Simulation summary

[ωB97X-D3(BJ)] gaseous SnCl2⁻, doublet, anion of: tin dichloride: Hirshfeld charge q(Sn) = -0.15 e, Hirshfeld charge on each Cl atom = -0.42 e, Hirshfeld spin population ρ_spin(Sn) = 0.89, spin population (Hirshfeld) of each chlorine atom = 0.06